First-principles data

BiNiO3 (P-1), at 300 K by r²SCAN+U => size of cubic forces relative to harmonic forces in per cent for classical thermal motion 15, four-phonon scattering as a percentage of all scattering of heat-carrying phonons 6, coherences' conductivity κC as a percentage of total lattice thermal conductivity 12
dolomite-type BaTi(BO3)2 (R-3), at 300 K by r²SCAN => size of cubic forces relative to harmonic forces in per cent for classical thermal motion 14, four-phonon scattering as a percentage of all scattering of heat-carrying phonons 24, coherences' conductivity κC as a percentage of total lattice thermal conductivity 19
tetragonal AlNi2Ti2Sb (I-42d), at 600 kelvin by r²SCAN => size of cubic forces relative to harmonic forces in per cent for classical thermal motion 19, four-phonon scattering as a percentage of all scattering of heat-carrying phonons 4, coherences' conductivity κC as a percentage of total lattice thermal conductivity 5
OsPS (P21/c), at 600 K by r²SCAN => size of cubic forces relative to harmonic forces in per cent for classical thermal motion 13, four-phonon scattering as a percentage of all scattering of heat-carrying phonons 3, coherences' conductivity κC as a percentage of total lattice thermal conductivity 1
Co2O(PO4) (C2/c), at 300 K by r²SCAN+U => size of cubic forces relative to harmonic forces in per cent for classical thermal motion 14, four-phonon scattering as a percentage of all scattering of heat-carrying phonons 11, coherences' conductivity κC as a percentage of total lattice thermal conductivity 8
indium β-alumina (Al11InO17), at 300 kelvin by r²SCAN => size of cubic forces relative to harmonic forces in per cent for classical thermal motion 12, four-phonon scattering as a percentage of all scattering of heat-carrying phonons 12, coherences' conductivity κC as a percentage of total lattice thermal conductivity 13
orthorhombic ScLaS3 (Pnma), at 300 kelvin by r²SCAN => size of cubic forces relative to harmonic forces in per cent for classical thermal motion 16, four-phonon scattering as a percentage of all scattering of heat-carrying phonons 7, coherences' conductivity κC as a percentage of total lattice thermal conductivity 14
tetragonal Ti2Tb2O5S2 (I4/mmm), at 300 kelvin by r²SCAN => size of cubic forces relative to harmonic forces in per cent for classical thermal motion 15, four-phonon scattering as a percentage of all scattering of heat-carrying phonons 5, coherences' conductivity κC as a percentage of total lattice thermal conductivity 7
rhombohedral CaSrTeSe (R3m), at 600 kelvin by r²SCAN+rVV10 => size of cubic forces relative to harmonic forces in per cent for classical thermal motion 27, four-phonon scattering as a percentage of all scattering of heat-carrying phonons 17, coherences' conductivity κC as a percentage of total lattice thermal conductivity 5
NiAs-type ScTe (P63/mmc), at 300 K by r²SCAN+rVV10 => size of cubic forces relative to harmonic forces in per cent for classical thermal motion 19, four-phonon scattering as a percentage of all scattering of heat-carrying phonons 9, coherences' conductivity κC as a percentage of total lattice thermal conductivity 1
tetragonal GdOBr (P4/nmm), at 600 kelvin by r²SCAN+rVV10 => size of cubic forces relative to harmonic forces in per cent for classical thermal motion 20, four-phonon scattering as a percentage of all scattering of heat-carrying phonons 16, coherences' conductivity κC as a percentage of total lattice thermal conductivity 5
monoclinic ZnNa2O2 (P21/c), at 300 kelvin by r²SCAN => size of cubic forces relative to harmonic forces in per cent for classical thermal motion 25, four-phonon scattering as a percentage of all scattering of heat-carrying phonons 11, coherences' conductivity κC as a percentage of total lattice thermal conductivity 20
tetragonal SnMg2SiAs4 (I-4), at 600 kelvin by r²SCAN+rVV10 => size of cubic forces relative to harmonic forces in per cent for classical thermal motion 25, four-phonon scattering as a percentage of all scattering of heat-carrying phonons 18, coherences' conductivity κC as a percentage of total lattice thermal conductivity 2
rhombohedral InZnAsTe (R3m), at 300 kelvin by r²SCAN+rVV10 => size of cubic forces relative to harmonic forces in per cent for classical thermal motion 20, four-phonon scattering as a percentage of all scattering of heat-carrying phonons 15, coherences' conductivity κC as a percentage of total lattice thermal conductivity 1
H-LaBO3, at 300 kelvin by r²SCAN => size of cubic forces relative to harmonic forces in per cent for classical thermal motion 14, four-phonon scattering as a percentage of all scattering of heat-carrying phonons 19, coherences' conductivity κC as a percentage of total lattice thermal conductivity 15
trigonal BiBaSbO6 (P-31c), at 600 kelvin by r²SCAN => size of cubic forces relative to harmonic forces in per cent for classical thermal motion 20, four-phonon scattering as a percentage of all scattering of heat-carrying phonons 12, coherences' conductivity κC as a percentage of total lattice thermal conductivity 12
tetragonal AlAgSiO4 (I-4), at 600 kelvin by r²SCAN => size of cubic forces relative to harmonic forces in per cent for classical thermal motion 20, four-phonon scattering as a percentage of all scattering of heat-carrying phonons 21, coherences' conductivity κC as a percentage of total lattice thermal conductivity 23
monoclinic Al4SrO7 (C2/c), at 600 kelvin by r²SCAN => size of cubic forces relative to harmonic forces in per cent for classical thermal motion 20, four-phonon scattering as a percentage of all scattering of heat-carrying phonons 11, coherences' conductivity κC as a percentage of total lattice thermal conductivity 19
BaCa3F8 (Pm-3m), at 300 K by r²SCAN => size of cubic forces relative to harmonic forces in per cent for classical thermal motion 20, four-phonon scattering as a percentage of all scattering of heat-carrying phonons 10, coherences' conductivity κC as a percentage of total lattice thermal conductivity 19
monoclinic Cr2O5P (C2/c), at 300 kelvin by r²SCAN+U => size of cubic forces relative to harmonic forces in per cent for classical thermal motion 14, four-phonon scattering as a percentage of all scattering of heat-carrying phonons 23, coherences' conductivity κC as a percentage of total lattice thermal conductivity 7
triclinic GaPSe2S2 (P1), at 300 kelvin by r²SCAN+rVV10 => size of cubic forces relative to harmonic forces in per cent for classical thermal motion 16, four-phonon scattering as a percentage of all scattering of heat-carrying phonons 10, coherences' conductivity κC as a percentage of total lattice thermal conductivity 1
pyrite FeS2 (Pa-3), at 600 kelvin by r²SCAN => size of cubic forces relative to harmonic forces in per cent for classical thermal motion 14, four-phonon scattering as a percentage of all scattering of heat-carrying phonons 13, coherences' conductivity κC as a percentage of total lattice thermal conductivity 2
rhombohedral WBi6O12 (R-3), at 300 kelvin by r²SCAN+rVV10 => size of cubic forces relative to harmonic forces in per cent for classical thermal motion 17, four-phonon scattering as a percentage of all scattering of heat-carrying phonons 11, coherences' conductivity κC as a percentage of total lattice thermal conductivity 24
In4As3P (Pmm2), at 600 K by r²SCAN+rVV10 => size of cubic forces relative to harmonic forces in per cent for classical thermal motion 25, four-phonon scattering as a percentage of all scattering of heat-carrying phonons 41, coherences' conductivity κC as a percentage of total lattice thermal conductivity 1
monoclinic RhCrBr6 (C2), at 300 kelvin by r²SCAN+U+rVV10 => size of cubic forces relative to harmonic forces in per cent for classical thermal motion 17, four-phonon scattering as a percentage of all scattering of heat-carrying phonons 7, coherences' conductivity κC as a percentage of total lattice thermal conductivity 1
monoclinic Cu2Ag2TeO6 (C2/m), at 600 kelvin by r²SCAN => size of cubic forces relative to harmonic forces in per cent for classical thermal motion 24, four-phonon scattering as a percentage of all scattering of heat-carrying phonons 28, coherences' conductivity κC as a percentage of total lattice thermal conductivity 16
LiBaAs (P-6m2), at 300 K by r²SCAN+rVV10 => size of cubic forces relative to harmonic forces in per cent for classical thermal motion 18, four-phonon scattering as a percentage of all scattering of heat-carrying phonons 15, coherences' conductivity κC as a percentage of total lattice thermal conductivity 1
Pr2SnS5 (Pbam), at 600 K by r²SCAN => size of cubic forces relative to harmonic forces in per cent for classical thermal motion 24, four-phonon scattering as a percentage of all scattering of heat-carrying phonons 26, coherences' conductivity κC as a percentage of total lattice thermal conductivity 25
monoclinic InB5O10H2 (C2), at 300 kelvin by r²SCAN => size of cubic forces relative to harmonic forces in per cent for classical thermal motion 11, four-phonon scattering as a percentage of all scattering of heat-carrying phonons 7, coherences' conductivity κC as a percentage of total lattice thermal conductivity 3
orthorhombic LuNaCl4 (Pbcn), at 300 kelvin by r²SCAN+rVV10 => size of cubic forces relative to harmonic forces in per cent for classical thermal motion 24, four-phonon scattering as a percentage of all scattering of heat-carrying phonons 15, coherences' conductivity κC as a percentage of total lattice thermal conductivity 25
rhombohedral GaInZn3O6 (R3m), at 300 kelvin by r²SCAN => size of cubic forces relative to harmonic forces in per cent for classical thermal motion 19, four-phonon scattering as a percentage of all scattering of heat-carrying phonons 7, coherences' conductivity κC as a percentage of total lattice thermal conductivity 1
fluorite-type In2Au, at 300 kelvin by r²SCAN => size of cubic forces relative to harmonic forces in per cent for classical thermal motion 27, four-phonon scattering as a percentage of all scattering of heat-carrying phonons 14, coherences' conductivity κC as a percentage of total lattice thermal conductivity 3